First-principles data

Formula  Space group  Case  Functional  Work function [eV]
Pt2Ni3  I4/mmm  (101) surface, 10.6 Å film  r²SCAN  4.7
CoPdCuSn  P3m1  (11-20) surface, 7.8 Å film  HSE  4.5